DFT results

the reaction CH3CC* → CH2CC* + H* on Al-terminated Al3Ti(110) by optB88-vdW//rev-vdW-DF2 (remark: not checked against measurements) => reaction energy E_rxn, non-interacting separate adsorbates 0.32 eV
Rh(PF3)2* → Rh(PF3)* + PF3* over the Si-terminated (011) facet of RhSi (MnP-type structure, b < a < c) by rev-vdW-DF2 (remark: this method puts whole depositions too far uphill) => reaction energy E_rxn, non-interacting separate adsorbates 0.59 eV
HCO* dissociation to CH* + O* on the Al3Sc(111) surface exposing both Al and Sc by r2SCAN+rVV10//rev-vdW-DF2 (remark: not checked against measurements) => reaction energy E_rxn, non-interacting separate adsorbates -2.09 eV
non-crystalline Ta3N5, reaction Ta-N + H2O → Ta-OH + H-N of one molecule with one Ta-N bond, at one 1.93 Å bond picked for a low transition state and for a low product, with the attacked Ta bonded to 6 N, and the leaving N to 2 Ta at an angle of 145° to the bond by r2SCAN+rVV10 (remark: this method missed its lab check on reaction energies; a learned potential made the glass; other bonds change too; the search is unsure in glasses with a metal; the attacked bond doesn't fully break) => ΔrE relative to the infinitely separated molecule and glass, negative if exoergic -1.59 eV